Calculated properties

| compound | space group | theory | remark | bulk-to-shear modulus ratio | longitudinal sound velocity [km s⁻¹] | speed of sound (transverse waves) [km s⁻¹] | average speed of sound [km s⁻¹] | Debye characteristic temperature [K] | amorphous limit of the lattice thermal conductivity [W m-1 K-1] |
|---|---|---|---|---|---|---|---|---|---|
| EuSn | Cmcm, No. 63 | r²SCAN | metallic, and in good metals electrons carry most of the heat | 1.62 | 3.24 | 1.88 | 2.09 | 196 | 0.38 |
| KAgHfS₃ | P2₁/m, No. 11 | r²SCAN | - | 2.01 | 3.48 | 1.90 | 2.12 | 221 | 0.49 |
| SrCaCrF₇ | Pnma, No. 62 | r2SCAN+U | - | 2.48 | 5.39 | 2.76 | 3.09 | 380 | 1.0 |
| Sr₂Cu₄BiAs₃ | P4̄m2, No. 115 | r²SCAN | metallic, and in good metals electrons carry most of the heat | 2.89 | 3.94 | 1.92 | 2.15 | 236 | 0.59 |
| Y₄InSn₃ | Pmm2, No. 25 | r²SCAN | metallic, and in good metals electrons carry most of the heat | 1.76 | 4.40 | 2.50 | 2.78 | 273 | 0.57 |
| La₈RuRh₅ | I4̄, No. 82 | r²SCAN | metallic, and in good metals electrons carry most of the heat | 3.48 | 3.26 | 1.49 | 1.68 | 169 | 0.40 |
| CaAg₂In | P6₃/mmc, No. 194 | r²SCAN | metallic, and in good metals electrons carry most of the heat | 2.28 | 3.74 | 1.97 | 2.20 | 231 | 0.53 |
| La3Ag2 | I4/mmm | r²SCAN | metallic, and in good metals electrons carry most of the heat | 1.98 | 3.06 | 1.68 | 1.87 | 180 | 0.37 |
| Sc₆SbP₂Se₃ | C2/m, No. 12 | r²SCAN | metallic, and in good metals electrons carry most of the heat | 1.51 | 5.89 | 3.49 | 3.87 | 419 | 0.95 |
| Zn₂NI | Pnma, No. 62 | r²SCAN | - | 2.58 | 4.12 | 2.08 | 2.33 | 257 | 0.63 |
| V₅Fe₆Zn | Immm, No. 71 | r²SCAN | metallic, and in good metals electrons carry most of the heat | 1.57 | 5.73 | 3.36 | 3.73 | 476 | 1.3 |
| Hf₂TaC₃ | Pnma, No. 62 | r²SCAN | metallic, and in good metals electrons carry most of the heat | 1.27 | 6.54 | 4.05 | 4.47 | 582 | 1.6 |
| trichloroethane | Pnma, No. 62 | r2SCAN+rVV10 | - | 1.60 | 3.01 | 1.76 | 1.95 | 233 | 0.59 |
| CaAu2F12 | C2 | r2SCAN+rVV10 | - | 2.57 | 2.41 | 1.22 | 1.37 | 169 | 0.46 |
| Hf2Ni3CuIn2 | P3m1 | r²SCAN | metallic, and in good metals electrons carry most of the heat | 2.36 | 4.65 | 2.42 | 2.71 | 321 | 0.84 |
| PtAu₂F₈ | P1̄, No. 2 | r2SCAN+rVV10 | - | 2.35 | 2.96 | 1.54 | 1.73 | 214 | 0.59 |